Calculated properties

crystal  system  method  remark  result
uncovered (111) face of aluminum  surface Al atom (bonded to 7 Al, and to C of the adsorbate; 0.4 Å above the adsorbate-free surface's top heavy atom; one of 2 alike) beside intact adsorbed C2H4, coverage 0.91 per nm²  r2SCAN ΔSCF on r2SCAN+rVV10 geometries  its lab check passed, but had no case like this  Al 2p3/2 core-level binding energy (CLBE, Fermi-level reference, aligned to one measured peak) 72.46 eV; Al 2p3/2 CLS relative to the substrate component -0.19 eV; Al 2p3/2 initial-state shift vs. the substrate line -0.28 eV; Al 2p3/2 XPS shift due to final-state effects, measured from the substrate's own peak 0.09 eV
clean (0001)-oriented α-Al2O3 surface  surface Al atom (bonded to 3 O, and to N of the adsorbate; 0.6 Å above the adsorbate-free surface's top heavy atom) beside the adsorbed product of the step NH3 → NH2* + H* (NH3 dissociates at a bond to H), coverage 0.73 per nm²  PBEsol ΔSCF on r2SCAN+rVV10 geometries  its calibration, in a metal, may not carry over; the product may have lower forms  binding energy Eb of the aluminum 2p3/2 level with respect to the vacuum level of the surface without adsorbates (calibrated to one measured line) 77.99 eV
AlN(0001), with three F for every four top Al atoms  surface Al atom (bonded to 3 N, and to C of the adsorbate; 1.7 Å below the adsorbate-free surface's top heavy atom; Al-N 1.88 Å, Al-adsorbate C 2.13 Å) beside intact adsorbed GaMe3, coverage 1.00 per nm²  r2SCAN ΔSCF on r2SCAN+rVV10 geometries  its lab check passed, but had no case like this; the slab has an unscreened polarization field; the slab's own field lowers the top's lines by roughly 0.55 eV against the substrate's; its calibration, in a metal, may not carry over; at best metastable, as a reacted form is lower; a bond of the surface opens  binding energy Eb of the aluminum 2p3/2 level with respect to the vacuum level of the surface without adsorbates (calibrated to one measured line) 80.40 eV